Calculated properties

Compound, System, Functional, Remark, Mean reaction energy of the molecules added between 0 and 0.6 per nm² [eV]
disordered RuO2 on Ru(0001) with an OH density of 3.8 nm⁻² (ruthenium native-oxide model), "inhibitor layer of pyridine (bound by pyridine → pyridine*), 1.57 nm² cell", RPBE//r²SCAN+rVV10, r2SCAN+rVV10 missed its lab check on layers' densities and losses; its electronic state is in doubt; one patch of a glass that a learned potential made, -0.61
clean TiN(100), "inhibitor layer of tris(dimethylamino)(methyl)silane (bound by SiMe(NMe2)3 → SiC7H20N3* + ½ H2), 1.78 nm² cell", r²SCAN+rVV10, this method missed its lab check on layers' densities and losses; its electronic state is in doubt; this layer may not form, -0.92